Relaxed structures from a DFT study of Pd on Zn's site in Zn2SnO4 (P4122)

They can include metastable forms and reference structures, such as a clean host or a free molecule. Learned potentials proposed many of the starting structures, and made any amorphous part.

A periodic cell (O64PdSn16Zn31, charge +4), relaxed in r2SCAN with forces of up to 0.39 eV/Å left:
112
Lattice="6.133 6.133 -8.6148 6.133 -6.133 -8.6148 -6.133 6.133 -8.6148" pbc="T T T"
O 6.049 4.592 -23.629
O 4.571 6.065 -21.667
O 4.551 3.21 -21.634
Zn 6.049 4.566 -21.509
O 7.702 3.162 -21.419
Zn 4.481 7.686 -20.535
O 2.92 4.564 -19.485
O 2.923 1.58 -19.391
O 6.165 4.533 -19.408
O 6.174 1.565 -19.284
O 9.068 1.573 -19.278
Sn 7.562 3.046 -19.343
O 2.935 7.718 -19.322
Zn 4.534 4.574 -18.296
Sn 3.071 1.42 -17.368
O 1.553 2.885 -17.36
O 1.536 0.076 -17.317
O 7.74 2.92 -17.27
O 1.579 6.175 -17.298
Sn 3.073 7.558 -17.251
O 1.591 9.061 -17.318
O 7.705 0.049 -17.246
Zn 6.128 1.356 -17.2
Sn 9.2 1.407 -17.231
O 4.614 6.219 -17.214
Zn 0.018 7.498 -17.236
O 4.54 0.057 -17.138
O 10.754 0.081 -17.112
O 4.507 2.917 -17.12
Zn 1.55 4.541 -16.19
Zn 7.637 4.596 -16.165
Zn 1.543 10.721 -16.167
O 3.13 1.508 -15.202
O 3.205 7.694 -15.174
Zn 10.733 -0.111 -15.102
Zn 4.739 -0.048 -15.074
O 5.987 1.572 -15.113
O 9.41 1.57 -15.141
Sn 4.705 3.14 -15.08
Zn -1.362 6.166 -15.076
Zn 4.714 6.158 -15.069
O -0.053 7.702 -15.142
Sn -1.441 9.181 -15.103
O 3.177 -1.59 -14.981
O 6.042 -1.566 -15.007
O 1.719 1.606 -14.951
O -0.07 4.492 -15.032
O 3.174 4.548 -14.989
O 6.063 4.616 -15.015
Zn 7.625 1.586 -13.975
Zn 1.562 7.69 -14.023
Pd 1.176 1.554 -13.149
O -1.598 3.217 -13.067
O 4.558 -2.939 -13.004
O 4.49 -0.056 -12.985
O 4.485 3.2 -13.022
O -1.551 6.064 -12.992
O 4.578 6.089 -12.981
O 7.703 -2.897 -12.871
Sn 3.077 -1.512 -12.905
Zn 6.115 -1.359 -12.925
Sn 9.168 -1.416 -12.93
O 7.679 -0.036 -12.887
Zn -0.029 4.805 -12.884
Sn 3.083 4.761 -12.909
Zn 6.133 4.773 -12.922
O 1.412 -0.296 -12.807
O 7.697 3.227 -12.847
O 1.457 3.428 -12.771
O 1.55 6.096 -12.849
Zn -1.528 7.691 -11.862
Zn 4.554 7.697 -11.866
Zn 4.565 1.559 -11.836
O 0.26 1.579 -11.252
O 6.179 -1.559 -10.851
O 6.191 -4.56 -10.79
Sn 7.557 -3.051 -10.818
O 2.909 -1.576 -10.827
Zn 7.496 0.008 -10.771
Sn 7.556 3.069 -10.765
O -3.214 4.565 -10.848
O 0.027 4.599 -10.762
O 2.939 4.603 -10.824
O 6.184 4.574 -10.841
Zn 1.363 6.163 -10.759
O 2.899 1.621 -10.67
O 6.182 1.569 -10.715
Zn 1.359 -0.08 -10.641
Sn 1.448 3.176 -10.636
Zn 4.59 -1.551 -9.718
Zn -1.6 4.56 -9.652
Zn 4.607 4.573 -9.685
Zn 6.123 -4.76 -8.8
O 1.541 0.088 -8.671
Sn 3.099 1.418 -8.613
O 1.518 2.875 -8.637
O 4.636 -3.264 -8.507
O 4.571 0.029 -8.55
O -1.527 2.888 -8.544
O 4.543 2.935 -8.542
Zn 0.026 1.375 -8.433
Zn 1.518 4.57 -7.499
Sn 4.532 -2.926 -6.505
O 3.211 1.567 -6.547
Sn -1.458 3.06 -6.46
O 3.126 -1.492 -6.38
O -0.077 1.571 -6.444
O 3.179 4.527 -6.388
Zn 1.565 1.578 -5.378
Sn 3.039 -1.403 -4.283
O 1.557 -0.04 -4.261
Zn 1.362 -0.002 -2.202

A periodic cell (O64PdSn16Zn31, charge -2), relaxed in r2SCAN with forces of up to 0.22 eV/Å left:
112
Lattice="6.133 6.133 -8.6148 6.133 -6.133 -8.6148 -6.133 6.133 -8.6148" pbc="T T T"
Zn 4.67 6.089 -23.714
O 4.532 3.168 -21.619
Zn 6.142 4.793 -21.555
O 4.537 6.057 -21.589
O 7.714 3.182 -21.466
Sn 3.068 4.668 -21.524
O 2.93 4.545 -19.465
Sn 7.556 3.073 -19.412
O 6.155 4.547 -19.424
O 6.182 1.566 -19.339
O 9.032 1.569 -19.307
O 2.924 7.694 -19.294
O 2.928 1.566 -19.208
Zn 4.556 4.533 -18.278
O 1.484 2.975 -17.37
O 7.659 0.065 -17.298
Zn 6.069 1.396 -17.271
O 7.685 2.952 -17.345
O 1.573 6.169 -17.253
O 1.577 9.047 -17.295
O 10.623 0.045 -17.209
O 4.53 0.072 -17.151
Sn 9.149 1.449 -17.234
O 4.57 6.187 -17.179
Zn 0.004 7.49 -17.226
Sn 3.064 7.554 -17.225
O 4.517 2.92 -17.1
Sn 2.944 1.403 -17.022
Zn 1.583 4.5 -16.101
O -0.274 1.502 -15.231
O 6.263 1.622 -15.175
O 9.294 1.584 -15.175
O 3.205 7.697 -15.161
Sn -1.469 3.073 -15.103
Zn -1.396 6.125 -15.076
Zn 4.744 6.143 -15.07
O -0.07 7.681 -15.134
Sn -1.445 9.175 -15.069
Zn 4.972 0.007 -15.042
Sn 4.839 3.097 -15.048
O -0.092 4.575 -15.036
O 3.272 4.565 -14.99
O 6.142 4.637 -15.013
O -0.095 10.678 -15.022
O 3.702 1.475 -14.9
Pd 1.711 1.534 -14.757
Zn 1.556 7.693 -14.004
Zn 7.75 1.55 -13.94
O 4.551 -2.934 -13.015
O -1.599 3.189 -13.022
O 4.638 3.273 -12.962
O -1.572 6.066 -12.964
O 4.557 6.089 -12.975
Sn 3.061 -1.399 -12.934
Zn 6.141 -1.437 -12.887
O 4.639 -0.118 -12.9
O 7.707 -0.09 -12.854
Sn -3.061 4.68 -12.913
Zn 0.016 4.743 -12.932
Sn 3.066 4.687 -12.923
Zn 6.13 4.793 -12.882
O 1.575 6.098 -12.877
O 7.718 -2.958 -12.832
O 1.548 -0.119 -12.79
O 7.719 3.204 -12.812
O 1.546 3.319 -12.803
Zn -1.547 1.549 -11.858
Zn 4.572 1.567 -11.899
Zn -1.604 7.671 -11.79
Zn 4.538 7.7 -11.849
O -3.191 4.529 -10.854
O 6.167 -4.579 -10.75
Sn 7.574 -3.096 -10.765
O 2.938 -1.61 -10.849
O 6.201 -1.581 -10.822
Zn 1.359 0.001 -10.801
Sn 1.424 3.07 -10.803
O 0.033 4.577 -10.791
O 2.931 4.579 -10.836
O 6.194 4.558 -10.82
Zn 1.365 6.127 -10.785
Zn 7.505 -0.022 -10.75
O 0.041 1.574 -10.698
O 2.945 1.597 -10.702
O 6.194 1.557 -10.71
Sn 7.564 3.065 -10.747
Zn 4.573 -1.566 -9.715
Zn -1.575 4.605 -9.661
Zn 4.569 4.569 -9.709
O -4.648 6.091 -8.791
Zn 6.082 -4.795 -8.666
O 1.572 0.073 -8.7
O 1.58 2.923 -8.721
O 4.489 -3.19 -8.559
O 4.559 0.058 -8.574
Zn -0.005 1.382 -8.622
Sn 3.073 1.444 -8.648
O -1.583 2.922 -8.528
O 4.554 2.927 -8.526
Zn 1.584 -1.545 -7.581
Zn 1.574 4.57 -7.585
Zn -4.581 4.62 -7.503
O 3.194 1.561 -6.564
O -0.06 1.572 -6.519
Sn -1.448 3.067 -6.463
O 3.188 -1.566 -6.374
O -2.92 4.527 -6.379
O -0.016 4.527 -6.408
O 3.185 4.533 -6.375
Zn 1.556 1.549 -5.396
O 1.589 -0.055 -4.247
Zn 1.409 0.007 -2.172

A periodic cell (O64PdSn16Zn31, charge -1, atomic moments summing to 1 μB), relaxed in r2SCAN with forces of up to 0.18 eV/Å left:
112
Lattice="6.133 6.133 -8.6148 6.133 -6.133 -8.6148 -6.133 6.133 -8.6148" pbc="T T T"
Zn 4.787 6.133 -23.668
O 4.536 3.174 -21.64
O 4.564 6.033 -21.589
Zn 6.086 4.609 -21.522
O 7.739 3.11 -21.428
O 2.926 4.548 -19.479
Sn 7.579 3.047 -19.365
O 6.179 4.519 -19.407
O 2.934 1.577 -19.284
O 6.195 1.558 -19.312
O 9.084 1.568 -19.267
O 2.937 7.712 -19.327
Zn 4.564 4.56 -18.305
O 1.585 0.053 -17.287
O 7.711 0.065 -17.269
O 1.597 2.932 -17.309
O 7.724 2.919 -17.3
O 1.57 6.184 -17.295
Sn 3.069 7.562 -17.259
O 1.578 9.056 -17.323
O 4.582 0.046 -17.197
O 10.707 0.047 -17.169
Zn 0.018 1.374 -17.206
Sn 3.089 1.433 -17.199
Zn 6.133 1.369 -17.216
Sn 9.219 1.428 -17.2
O 4.583 2.943 -17.165
O 4.572 6.195 -17.201
Zn 7.692 4.57 -16.159
Zn 1.567 4.561 -16.131
O 3.34 1.548 -15.193
O -0.123 1.563 -15.19
O -0.079 7.691 -15.158
O 3.216 7.704 -15.189
Zn 4.74 0.024 -15.066
O 6.114 1.578 -15.123
O 9.334 1.586 -15.142
Sn -1.42 3.077 -15.073
Sn 4.707 3.063 -15.081
Zn -1.417 6.133 -15.116
Zn 4.766 6.127 -15.111
Sn -1.456 9.187 -15.111
O 6.066 -1.559 -15.023
O -0.078 4.609 -15.047
O 3.23 4.591 -15
O 6.082 4.572 -15.024
O -0.074 10.663 -15.041
Zn 7.705 1.559 -13.998
Zn 1.554 7.707 -14.048
Pd 1.387 1.566 -13.551
O 4.589 -2.961 -13.015
O 4.553 -0.092 -12.956
O -1.591 3.225 -13.009
O 4.548 3.24 -13.004
O -1.584 6.101 -12.985
O 4.611 6.114 -12.986
Sn 3.088 -1.513 -12.912
Zn 6.131 -1.378 -12.924
Sn 9.185 -1.441 -12.933
O 7.694 -0.065 -12.871
Sn 3.092 4.788 -12.925
Zn 6.139 4.76 -12.925
Zn 0.007 4.89 -12.926
O 7.709 -2.941 -12.838
O 1.497 -0.343 -12.801
O 7.705 3.213 -12.843
O 1.497 3.519 -12.809
O 1.604 6.183 -12.846
Zn -1.501 1.553 -11.903
Zn 4.547 1.566 -11.891
Zn -1.553 7.691 -11.817
O -3.213 4.555 -10.857
Sn 7.575 -3.072 -10.758
O 2.951 -1.623 -10.834
O 6.202 -1.575 -10.825
Zn 1.333 -0.027 -10.779
Zn 7.507 0 -10.778
Sn 1.407 3.117 -10.777
Sn 7.563 3.059 -10.777
O 0.044 4.617 -10.784
O 2.943 4.586 -10.841
O 6.2 4.569 -10.825
Zn 1.398 6.147 -10.751
O 6.207 -4.572 -10.698
O 0.056 1.587 -10.689
O 2.888 1.6 -10.74
O 6.18 1.565 -10.738
Zn 4.583 -1.571 -9.695
Zn -1.575 4.579 -9.691
Zn 4.578 4.586 -9.698
O 1.568 0.053 -8.69
Sn 3.055 1.439 -8.666
O 1.583 2.942 -8.71
O 4.554 0.071 -8.603
Zn 0.005 1.38 -8.626
Zn 6.134 1.366 -8.63
O 4.545 2.921 -8.564
O 4.548 -3.192 -8.533
O -1.579 2.924 -8.545
Zn -4.571 4.587 -7.525
Zn 1.547 4.582 -7.541
O 3.188 1.569 -6.583
O -0.049 1.567 -6.54
Sn -1.427 3.065 -6.48
O 3.202 -1.566 -6.382
O -2.927 4.517 -6.375
O 3.191 4.537 -6.383
Zn 1.559 1.552 -5.394
Sn 3.068 -1.432 -4.309
O 1.574 -0.053 -4.255
Zn -1.547 1.562 -3.201
Zn 1.396 -0.005 -2.14

A periodic cell (O64PdSn16Zn31, charge +1, atomic moments summing to 2.8 μB), relaxed in r2SCAN with forces of up to 0.23 eV/Å left:
112
Lattice="6.133 6.133 -8.6148 6.133 -6.133 -8.6148 -6.133 6.133 -8.6148" pbc="T T T"
Zn 4.692 6.099 -23.702
O 6.074 4.576 -23.628
O 4.556 3.202 -21.623
O 4.574 6.07 -21.596
Zn 6.103 4.696 -21.523
O 7.711 3.204 -21.445
Zn 4.569 7.688 -20.457
O 2.929 4.558 -19.465
Sn 7.563 3.059 -19.373
O 6.191 4.564 -19.435
O 2.927 1.58 -19.321
O 6.19 1.563 -19.328
O 9.062 1.578 -19.303
O 2.926 7.713 -19.297
Zn 4.568 4.58 -18.306
O 1.569 0.069 -17.271
O 7.7 0.054 -17.284
Sn 3.08 1.432 -17.275
O 1.58 2.916 -17.307
O 7.71 2.929 -17.308
O 1.571 6.193 -17.281
O 1.579 9.06 -17.316
O 4.568 0.056 -17.177
O 10.693 0.058 -17.179
Zn 6.136 1.368 -17.231
Sn 9.192 1.434 -17.237
O 4.567 6.192 -17.175
Zn 0.003 7.505 -17.229
Sn 3.071 7.57 -17.227
O 4.556 2.928 -17.142
Zn 1.559 4.579 -16.154
Zn 1.558 10.703 -16.153
O -0.119 1.545 -15.178
O 3.264 1.554 -15.18
O 9.335 1.574 -15.163
O 3.211 7.711 -15.157
Zn 4.775 -0.009 -15.077
O 6.076 1.57 -15.131
Sn -1.484 3.097 -15.091
Sn 4.734 3.095 -15.08
Zn -1.371 6.142 -15.075
Zn 4.761 6.149 -15.08
O -0.053 7.701 -15.129
Sn -1.431 9.197 -15.079
O 3.202 -1.576 -14.977
O 6.074 -1.562 -15.017
O 9.337 -1.578 -14.989
O -0.063 4.548 -15.023
O 3.203 4.541 -14.985
O 6.085 4.591 -15.018
Pd 1.542 1.541 -14.005
Zn 7.688 1.562 -13.993
Zn 1.564 7.691 -14.008
O 4.574 -2.941 -13.009
O 4.546 -0.059 -12.972
O -1.579 3.2 -13.02
O 4.539 3.2 -13.013
O -1.564 6.069 -12.978
O 4.583 6.086 -12.979
Sn 3.097 -1.482 -12.906
Zn 6.138 -1.366 -12.921
Sn 9.196 -1.436 -12.918
O 7.703 -0.054 -12.868
Sn -3.072 4.702 -12.912
Sn 3.091 4.725 -12.915
Zn -0.004 4.773 -12.92
Zn 6.143 4.765 -12.92
O 1.574 6.075 -12.87
O 7.709 -2.922 -12.84
O 1.55 -0.111 -12.817
O 7.707 3.21 -12.841
O 1.555 3.252 -12.818
Zn -1.553 7.687 -11.851
Zn 4.577 1.56 -11.835
O 2.927 4.556 -10.855
Sn 7.569 -3.061 -10.773
O 2.921 -1.576 -10.846
O 6.191 -1.564 -10.823
Zn 7.511 0.004 -10.766
Sn 7.566 3.071 -10.772
O -3.205 4.56 -10.848
O 0.06 4.57 -10.824
O 6.192 4.571 -10.825
Zn 1.378 6.136 -10.771
O 6.2 -4.567 -10.721
Zn 1.37 -0.012 -10.716
O 0.067 1.569 -10.723
O 2.915 1.579 -10.686
O 6.193 1.568 -10.713
Sn 1.433 3.079 -10.728
Zn 4.578 -1.552 -9.693
Zn -1.561 4.57 -9.696
Zn 4.58 4.568 -9.696
Zn 6.116 -4.761 -8.666
O 1.57 0.067 -8.66
O 1.58 2.927 -8.68
O 4.566 0.057 -8.559
Zn -0.004 1.376 -8.611
Sn 3.075 1.439 -8.608
O 4.553 -3.208 -8.535
O -1.572 2.93 -8.534
O 4.559 2.93 -8.531
Zn 1.56 -1.55 -7.538
Zn 1.559 4.576 -7.53
O -0.051 1.573 -6.519
O 3.214 1.578 -6.542
Sn -1.426 3.064 -6.47
O 3.193 -1.556 -6.372
Zn 1.562 1.562 -5.387
O 1.572 -0.051 -4.253
Zn -1.553 1.559 -3.226
Zn 1.383 -0.005 -2.159

A periodic cell (O64PdSn16Zn31, charge +3, atomic moments summing to 0.9 μB), relaxed in r2SCAN with forces of up to 0.43 eV/Å left:
112
Lattice="6.133 6.133 -8.6148 6.133 -6.133 -8.6148 -6.133 6.133 -8.6148" pbc="T T T"
O 6.039 4.588 -23.653
O 4.554 6.063 -21.669
O 4.538 3.195 -21.64
Zn 6.042 4.585 -21.502
O 7.709 3.156 -21.417
Zn 4.486 7.683 -20.539
O 2.92 4.561 -19.485
O 2.923 1.58 -19.376
Sn 7.559 3.045 -19.35
O 6.164 4.526 -19.387
O 6.171 1.564 -19.284
O 9.07 1.574 -19.275
O 2.935 7.716 -19.322
Zn 4.535 4.568 -18.292
Sn 3.065 1.422 -17.35
O 1.544 2.885 -17.359
O 1.535 0.076 -17.312
O 7.74 2.92 -17.272
O 1.581 6.175 -17.296
Sn 3.075 7.558 -17.251
O 1.593 9.056 -17.325
O 7.704 0.052 -17.243
Zn 6.127 1.361 -17.202
Sn 9.198 1.411 -17.231
O 4.613 6.219 -17.218
Zn 0.016 7.497 -17.238
O 4.541 0.06 -17.142
O 10.75 0.084 -17.117
O 4.509 2.917 -17.117
Zn 1.549 4.538 -16.186
Zn 7.633 4.596 -16.17
Zn 1.54 10.718 -16.163
O 3.159 1.514 -15.206
O 3.205 7.695 -15.176
Zn 10.735 -0.117 -15.103
Zn 4.748 -0.042 -15.07
O 6.003 1.576 -15.112
O 9.413 1.567 -15.141
Sn 4.695 3.131 -15.073
Zn -1.363 6.169 -15.074
Zn 4.712 6.154 -15.069
O -0.051 7.7 -15.146
Sn -1.442 9.18 -15.098
O 6.044 -1.57 -15.011
O -0.078 4.501 -15.044
O 3.175 4.558 -14.995
O 6.058 4.61 -15.022
O 1.725 1.636 -14.926
Zn 7.639 1.576 -13.974
Zn 1.564 7.697 -14.017
Pd 1.212 1.565 -13.125
O -1.609 3.214 -13.067
O 4.557 -2.938 -13.006
O 4.496 -0.057 -12.982
O 4.49 3.208 -13.019
O -1.568 6.076 -12.994
O 4.576 6.089 -12.981
O 7.696 -2.911 -12.866
Sn 3.076 -1.51 -12.914
Zn 6.108 -1.359 -12.921
Sn 9.164 -1.441 -12.935
O 7.682 -0.048 -12.888
Zn -0.031 4.827 -12.882
Sn 3.074 4.761 -12.913
Zn 6.129 4.771 -12.92
O 1.429 -0.312 -12.814
O 7.699 3.222 -12.849
O 1.461 3.457 -12.756
O 1.561 6.12 -12.845
Zn -1.533 7.695 -11.859
Zn 4.55 7.699 -11.869
Zn 4.56 1.565 -11.845
O 0.258 1.577 -11.25
O 6.187 -4.561 -10.789
Sn 7.557 -3.054 -10.817
O 2.916 -1.587 -10.829
O 6.178 -1.563 -10.841
Zn 7.498 0.002 -10.774
Sn 7.554 3.068 -10.772
O -3.212 4.562 -10.847
O 2.946 4.614 -10.817
O 6.183 4.572 -10.835
Zn 1.359 6.164 -10.76
Zn 1.354 -0.086 -10.656
O 2.911 1.627 -10.671
O 6.185 1.565 -10.719
O 0.03 4.602 -10.742
Sn 1.455 3.179 -10.648
Zn 4.585 -1.554 -9.716
Zn -1.599 4.563 -9.65
Zn 4.606 4.57 -9.682
Zn 6.122 -4.761 -8.796
O 1.544 0.088 -8.673
O 4.57 0.03 -8.554
Sn 3.095 1.42 -8.621
O 1.515 2.879 -8.648
O 4.634 -3.265 -8.501
O -1.528 2.886 -8.545
O 4.543 2.931 -8.542
Zn 0.03 1.374 -8.44
Zn 1.513 4.568 -7.506
O 3.207 1.567 -6.56
Sn 4.537 -2.929 -6.499
Sn -1.458 3.06 -6.459
O 3.123 -1.498 -6.383
O -0.078 1.567 -6.447
O -2.952 4.54 -6.376
O 3.17 4.525 -6.394
Zn 1.572 1.573 -5.381
Sn 3.036 -1.402 -4.285
O 1.552 -0.041 -4.263
Zn 1.36 -0.005 -2.198

A periodic cell (O160PdSn40Zn79), relaxed in r2SCAN:
280
Lattice="6.133 12.266 -8.6148 6.133 12.266 8.6148 12.266 -6.133 -8.6148" pbc="T T T"
O 18.313 7.722 -15.155
Zn 16.991 6.141 -15.073
O 16.822 3.213 -13.01
O 16.834 6.081 -12.98
O 16.815 9.348 -13.016
Sn 15.332 4.705 -12.923
O 13.831 6.075 -12.865
Zn 18.391 10.891 -12.925
O 13.841 9.344 -12.825
O 19.969 9.334 -12.848
Zn 16.84 7.704 -11.854
O 15.193 4.555 -10.854
Zn 13.637 -0.004 -10.764
Sn 13.7 3.064 -10.773
O 12.327 4.564 -10.825
Zn 13.643 6.133 -10.766
Sn 13.693 9.199 -10.76
Sn 19.829 9.197 -10.774
O 12.322 10.697 -10.812
O 15.195 10.686 -10.833
O 18.459 10.7 -10.823
Zn 19.776 12.268 -10.768
O 12.327 1.565 -10.718
O 15.194 1.577 -10.685
O 12.324 7.695 -10.711
O 15.195 7.714 -10.684
O 18.455 7.699 -10.719
O 18.466 13.838 -10.711
O 21.332 13.848 -10.685
Zn 10.704 4.58 -9.702
Zn 16.838 4.579 -9.697
Zn 10.699 10.711 -9.668
Zn 16.847 10.708 -9.685
O 8.018 12.069 -8.767
O 13.831 0.055 -8.668
O 13.842 2.927 -8.699
O 13.837 6.191 -8.668
O 7.702 9.011 -8.7
O 13.846 9.056 -8.691
O 13.86 12.328 -8.661
O 19.975 12.328 -8.668
O 19.981 15.198 -8.694
Pd 12.268 -4.64 -8.611
O 10.706 0.106 -8.557
Zn 12.269 1.398 -8.61
Sn 15.332 1.434 -8.615
O 10.708 6.184 -8.558
O 16.836 6.191 -8.559
Zn 12.268 7.507 -8.612
Zn 18.4 7.508 -8.615
Sn 9.205 7.55 -8.614
Sn 15.337 7.566 -8.614
O 16.85 12.326 -8.557
Zn 18.411 13.643 -8.611
Zn 12.307 13.672 -8.597
Sn 15.353 13.702 -8.619
Sn 21.473 13.707 -8.617
O 10.683 2.948 -8.527
O 10.688 9.051 -8.523
O 16.828 9.059 -8.525
O 10.814 12.329 -8.546
O 16.832 15.2 -8.532
Zn 13.808 -1.547 -7.526
Zn 7.687 4.569 -7.537
Zn 13.825 4.576 -7.537
Zn 7.712 10.654 -7.518
Zn 13.824 10.707 -7.541
Zn 19.953 10.706 -7.544
Zn 19.956 16.851 -7.54
O 9.336 13.83 -6.552
O 9.327 -4.559 -6.528
Sn 10.772 -3.018 -6.48
Zn 10.863 0.021 -6.453
O 9.332 1.595 -6.539
O 12.204 1.573 -6.508
O 15.47 1.58 -6.545
Sn 10.833 3.076 -6.458
Zn 10.89 6.131 -6.458
Zn 17.024 6.133 -6.456
O 6.074 7.703 -6.513
O 9.342 7.701 -6.541
O 12.212 7.691 -6.511
O 15.479 7.708 -6.541
O 18.344 7.697 -6.509
Sn 4.707 9.206 -6.464
Sn 10.839 9.19 -6.454
Sn 16.972 9.197 -6.455
Zn 10.917 12.261 -6.458
Zn 17.028 12.267 -6.458
O 12.21 13.848 -6.503
O 15.482 13.846 -6.546
O 18.345 13.834 -6.511
O 21.611 13.849 -6.546
Sn 10.82 15.331 -6.465
Sn 16.972 15.337 -6.462
Zn 17.019 18.402 -6.461
O 12.186 -1.558 -6.416
O 9.335 4.559 -6.375
O 12.213 4.57 -6.4
O 15.474 4.559 -6.373
O 6.072 10.716 -6.42
O 9.358 10.674 -6.36
O 12.219 10.687 -6.398
O 15.477 10.685 -6.379
O 18.344 10.698 -6.4
O 12.196 16.832 -6.413
O 15.471 16.821 -6.381
O 18.343 16.838 -6.407
O 21.61 16.834 -6.384
O 9.293 -1.521 -6.328
Zn 7.687 1.555 -5.379
Zn 13.823 1.562 -5.383
Zn 7.697 7.686 -5.389
Zn 13.83 7.686 -5.388
Zn 7.7 13.821 -5.398
Zn 13.833 13.829 -5.39
Zn 19.965 13.82 -5.389
Zn 19.936 19.966 -5.369
O 4.552 3.209 -4.392
O 10.691 3.213 -4.387
O 16.823 3.208 -4.391
O 4.563 6.075 -4.359
O 10.699 6.072 -4.359
O 10.691 9.336 -4.383
O 16.822 9.337 -4.38
O 10.697 12.212 -4.364
O 16.832 12.203 -4.355
O 10.678 15.473 -4.395
O 16.823 15.475 -4.392
O 10.693 18.339 -4.366
O 16.832 18.34 -4.362
Zn 6.13 -1.376 -4.301
Sn 9.189 -1.412 -4.279
O 10.702 -0.05 -4.347
O 13.827 -0.059 -4.256
Sn 9.197 4.702 -4.308
Sn 15.339 4.701 -4.302
Zn 6.131 4.757 -4.306
Zn 12.269 4.761 -4.301
O 7.696 6.075 -4.252
O 16.84 6.078 -4.346
Sn 9.202 10.832 -4.306
Sn 15.322 10.835 -4.315
Zn 6.133 10.894 -4.314
Zn 12.263 10.896 -4.31
Zn 18.394 10.889 -4.3
O 7.697 12.211 -4.265
O 13.829 12.214 -4.265
Sn 9.193 16.967 -4.31
Zn 12.262 17.024 -4.313
Sn 15.331 16.968 -4.31
Zn 18.397 17.026 -4.307
O 13.828 18.338 -4.26
O 7.686 -0.043 -4.223
O 7.71 3.21 -4.224
O 13.851 3.208 -4.217
O 13.841 6.075 -4.249
O 7.707 9.34 -4.229
O 13.84 9.335 -4.23
O 19.973 9.33 -4.221
O 19.963 12.204 -4.248
O 13.842 15.475 -4.228
O 19.983 15.471 -4.229
Zn 4.588 1.559 -3.239
Zn 10.718 1.57 -3.231
Zn 4.576 7.697 -3.237
Zn 10.701 7.69 -3.235
Zn 16.816 7.694 -3.219
Zn 10.71 13.828 -3.238
Zn 16.842 13.83 -3.236
Zn 10.714 19.96 -3.237
Zn 16.845 19.963 -3.237
O 15.162 10.71 -2.255
Sn 7.572 3.067 -2.156
O 2.924 4.554 -2.231
O 6.194 4.567 -2.205
O 9.061 4.56 -2.237
O 12.333 4.573 -2.202
O 15.205 4.565 -2.228
Zn 7.507 6.134 -2.153
Zn 13.652 6.141 -2.15
Sn 7.56 9.2 -2.159
Sn 13.671 9.211 -2.162
Sn 19.854 9.192 -2.163
O 6.189 10.703 -2.212
O 9.051 10.694 -2.239
O 12.307 10.715 -2.22
O 18.46 10.679 -2.191
Zn 7.508 12.267 -2.157
Zn 13.643 12.272 -2.158
Sn 13.695 15.334 -2.159
O 9.056 16.821 -2.241
O 12.319 16.832 -2.214
O 15.19 16.82 -2.241
Zn 13.641 18.393 -2.155
Sn 13.714 21.448 -2.157
Zn 7.495 -0.001 -2.131
O 2.943 1.592 -2.071
O 6.195 1.577 -2.095
O 9.07 1.585 -2.068
Sn 13.706 3.073 -2.149
O 6.187 7.7 -2.101
O 9.053 7.711 -2.072
O 12.319 7.691 -2.118
O 15.183 7.736 -2.062
O 18.462 7.674 -2.069
O 9.059 13.845 -2.074
O 12.323 13.834 -2.103
O 15.195 13.853 -2.072
O 15.199 19.949 -2.073
O 12.326 19.957 -2.106
Zn 4.58 4.572 -1.074
Zn 10.708 4.581 -1.084
Zn 16.858 4.598 -1.076
Zn 10.698 10.715 -1.083
Zn 16.81 10.784 -1.103
Zn 10.703 16.848 -1.084
O 1.564 2.875 -0.066
O 7.721 2.93 -0.082
O 7.694 6.193 -0.053
O 13.848 6.202 -0.054
O 7.699 9.06 -0.088
O 13.724 9.056 -0.092
O 7.699 12.327 -0.056
O 13.837 12.332 -0.057
O 7.708 15.193 -0.087
O 13.833 15.197 -0.087
O 13.837 18.44 -0.055
Sn 3.112 1.36 -0.007
O 16.843 6.272 0.039
Zn 6.128 7.512 -0.001
Zn 12.25 7.509 -0.013
Sn 9.192 7.569 -0.001
Sn 15.291 7.635 0.011
Zn 12.266 13.64 -0.001
Sn 9.199 13.701 -0.003
Sn 15.326 13.719 0.002
Zn 12.277 19.769 -0.001
O 4.533 2.927 0.083
O 4.564 6.191 0.055
O 10.696 6.196 0.05
O 4.552 9.065 0.083
O 10.666 9.069 0.078
O 16.466 9.322 0.143
O 10.698 12.329 0.052
O 10.684 15.2 0.081
O 10.705 18.465 0.053
O 10.687 21.349 0.082
Zn 7.687 4.577 1.078
Zn 7.685 10.704 1.069
Zn 13.823 10.705 1.065
O 6.071 7.7 2.098
O 9.338 7.71 2.066
O 12.201 7.696 2.1
Sn 10.835 9.203 2.144
O 9.338 13.844 2.069
O 12.206 13.836 2.1
O 3.19 4.551 2.233
Zn 4.754 6.135 2.153
Sn 4.701 9.203 2.154
O 6.075 10.703 2.212
O 9.332 10.689 2.232
O 12.205 10.704 2.208
Zn 10.891 12.267 2.154
Sn 10.831 15.335 2.151
O 9.334 16.822 2.238
O 12.203 16.835 2.21
Zn 10.891 18.403 2.154
Zn 7.694 7.687 3.223
Zn 7.698 13.807 3.231
O 10.697 9.331 4.209
O 10.698 12.207 4.25
Sn 9.203 10.822 4.3
Zn 6.141 10.887 4.316
Sn 9.198 16.967 4.305
O 7.703 9.331 4.383
O 7.705 12.207 4.392
O 9.106 10.621 6.344
O 6.201 10.684 6.411
Zn 7.544 12.219 6.511
